bixbyite indium(III) oxide (space group Ia-3), O–H complex (O_{i}–H_{i}), charge 0, spin 1/2, about C1 symmetry, nucleus: In with 6 O at 2.17 to 2.24 Å, 2.64 Å from the atom with the most spin
functional: HSE06
remark: this charge is never the stable one
CQ(¹¹⁵In): 166 MHz
asymmetry parameter η: 0.18
integrated spin magnetization in the atom's Voronoi volume: -0.004 electrons
s-orbital spin population in the atom's PAW sphere: -0.002 electrons
p-projected spin magnetization within the atom's PAW sphere: -0.003 electrons

monoclinic IGZO (space group P2/m), Ga-site Cr (CrGa), Ga and Zn ordered in rows, charge +2, spin 1/2, about Cs symmetry, nucleus: In with 6 O at 2.13 to 2.27 Å, 3.61 Å from the atom with the most spin, mean of 2 alike
functional: PBEsol on HSE06 geometries
remark: the sign means little, as η is near 1
CQ(¹¹⁵In): 151 MHz